Simulation summary

When an O atom (bonded to 2 In and 2 Zn; 3.38 Å from the defect) at interstitial H (charge -1; as H on metal; nearest metals Zn at 1.6 Å, In at 2.1 Å, In at 2.9 Å, In at 3.0 Å and In at 3.1 Å) in amorphous indium gallium zinc oxide with an atomic ratio of In:Ga:Zn = 4:2:3 is calculated with DFT (r2SCAN) (remark: not checked against measurements; a learned potential made the glass; usually not the lowest form at this charge; without the cell's charged background, about 0.2 eV higher per unit of positive charge; with the core hole its sign may differ), the initial-state O 1s core-level binding energy shift relative to the O average in the defect-free film is 0.57 eV and the ΔE_B(O 1s, initial state) with respect to the same site in the defect-free cell is 0.07 eV.

When gaseous BCl2(acac) (acac: acetylacetonato) is calculated with PBE0-D3(BJ), the molecular dipole moment is 7.62 D, the E_HOMO is -7.71 eV, the calculated HOMO/LUMO gap, ΔE_H-L is 5.11 eV, the ZPE correction to the electronic energy is 318.3 kJ/mol, the standard absolute molar entropy, 298 K is 426 J/(mol K) and the harmonic wavenumber of the strongest infrared band is 1610 cm^-1.

When C_{i} in cubic zinc monoselenide is calculated with G0W0@r2SCAN + r2SCAN relaxation energies (remark: a lower state may be missing; the host's gap may be too narrow; not converged with the cell's size; not checked against measurements), the (2+/+) double donor level above the valence band is 0.64 eV.

We ran LDA on r2SCAN+rVV10 geometries on an isolated slab of 2 cation layers cleaved from bulk brookite TiO2 parallel to (001) (indexed with a = 9.2 Å, b = 5.4 Å, c = 5.1 Å, no adsorbates) (remark: not checked against measurements; the film left that phase as it relaxed, and what it became depends on the search) and found that its surface excess energy per unit area relative to the parent crystal, averaged over both sides is 0.915 J/m^2 and its vacuum-level difference ΔE_vac between the two sides (absolute value) is 0.00 eV.

When the surface reaction CH2CHCO_ads → CHCHCO_ads + H_ads on single-crystal Rh(111) is calculated with r2SCAN+rVV10//rev-vdW-DF2 (remark: not checked against measurements; the slab's lower magnetic state isn't used), the Δ_rE for separately adsorbed species is -0.14 eV.

We ran CCSD(T)//ωB97X-D3(BJ) on the electron-induced dipolar dissociation of gaseous SiF2ClBr into Cl⁻ and SiF2Br⁺ (remark: not checked against measurements) and found that its thermodynamic energy threshold E_thr at 0 K is 9.70 eV.

When InP (F-43m) with C on 3.7% of the In sites (7.3×10²⁰ cm⁻³) (periodic array of neutral dopants, at the undoped r2SCAN+rVV10 lattice, site symmetry 3m, no spin-orbit coupling) is calculated with LAK on r2SCAN geometries (remark: not checked against measurements; another form is close in energy, and other methods may prefer it), the calculated mean energy of the majority-spin in-gap impurity band above the valence band maximum is 0.36 eV, the calculated energy of the in-gap impurity band bottom in the majority-spin channel with respect to the valence band edge is 0.24 eV, the calculated majority-spin in-gap impurity band maximum above the valence band edge is 0.43 eV, the proportion of majority-spin in-gap impurity band states occupied by electrons is 100 %, the C contribution to the majority-spin impurity band in the band gap is 27 % and the projection of the spin-up (majority) in-gap impurity band onto the atoms adjacent to C is 23 %.

When YCBr [#12] (structure optimized with r2SCAN, axes chosen so that c > a > b) is calculated with LAK + Boltzmann transport with a constant mean free path (remark: the same calculation in r2SCAN missed its lab check; without dispersion, so weakly bound layers or chains may lie too far apart; so anisotropic that a polycrystal's value can lie far from the mean; numerically unsure, as it hardly conducts in one direction), the apparent carrier concentration from the magnitude of the mean Hall coefficient at 295 K is 1.13 ×10²² cm⁻³.

We ran scalar-relativistic ωB97M-V on the isolated neutral B–La diatomic system (zero of energy at infinitely separated atoms, lowest electronic state obtained) (remark: not checked against measurements) and found that its interaction energy at a separation of 0.15 Å is 9261.6 eV, its interaction energy at a separation of 0.2 Å is 5347.2 eV, its interaction energy at a separation of 0.25 Å is 3307.0 eV, its interaction energy at a separation of 0.3 Å is 2175.3 eV, its interaction energy at a separation of 0.35 Å is 1511.3 eV and its interaction energy at a separation of 0.4 Å is 1091.8 eV.

We ran r2SCAN+rVV10 on a surface Ru atom (bonded to H, 6 Al and 4 Ru, and to C of the adsorbate; 0.1 Å above the adsorbate-free surface's top heavy atom) beside intact adsorbed C2H4 on pristine RuAl(110) (surface concentration Γ = 1.00 nm⁻²) and found that its r(Ru-H) is 1.96 Å, its shortest Ru–Al bond length is 2.55 Å, its max. Ru-Al bond distance is 2.64 Å, its minimum Ru–Ru bond length is 2.88 Å, its largest bond length d(Ru–Ru) is 3.04 Å and its Ru(surface)-C(adsorbate) bond distance is 2.39 Å.

We ran ωB97M(2)//PBE0-D3(BJ) on the gas-phase reaction Sn(NEtMe)4 → SnH(NEtMe)3 + MeN=CHMe (remark: not checked against measurements) and found that its Δ‡H at 298 K (one step) is 218.5 kJ/mol.

When an ordered alloy with Sn on 1 of 8 Ge sites in Ge [Fd-3m] (neutral Ge7Sn cell of symmetry P-43m, in tension along [111], other stresses relaxed) is calculated with DFT (PBEsol), the σ_true at 1% tensile strain is 1.17 GPa, the σ_true at 2.5% tensile strain is 2.77 GPa, the σ_true at 5% tensile strain is 5.38 GPa, the σ_true at 7.5% tensile strain is 7.79 GPa, the σ_true at 10% tensile strain is 9.63 GPa and the σ_true at 12.5% tensile strain is 11.3 GPa.

When SiO on Mo(111) is calculated with detailed balance with unit sticking on optB88-vdW//rev-vdW-DF2 (remark: the same calculation in rev-vdW-DF2 missed its lab check on binding energies), the common logarithm of the desorption rate coefficient k_des in s⁻¹ at 200 °C is -25.1, the common logarithm of the desorption rate coefficient k_des in s⁻¹ at 300 °C is -17.9 and the common logarithm of the desorption rate coefficient k_des in s⁻¹ at 400 °C is -12.9.

We ran DFT (r2SCAN) on Al at the Σ9 (114)[1-10] symmetric tilt grain boundary in fcc Cu (one solute atom per 1.08 nm²) (remark: this method missed its lab check) and found that its E_seg,min (from a bulk Cu substitutional site, negative if bound) is -0.09 eV.

We ran scalar-relativistic LDA on the isolated neutral Se–Rb diatomic system (lowest state found, classical two-body scattering using the repulsive portion of V(R), COM collision energy) (remark: not checked against measurements) and found that its σ_MT(E = 100 eV) is 4.60 Å², its σ_MT(E = 300 eV) is 2.78 Å², its σ_MT(E = 1000 eV) is 1.47 Å² and its σ_MT(E = 3000 eV) is 0.772 Å².

We ran r2SCAN with semicore states on an In atom (bonded to 6 O at 2.14 to 2.37 Å) in amorphous indium-zinc oxide (1:2 In:Zn) (melt-quench model no. 2, without defects) (remark: such values missed their lab check, which had only other elements; a learned potential made the glass; the sign means little, as η is near 1) and found that its ¹¹⁵In NMR quadrupolar coupling parameter C_Q is -178 MHz.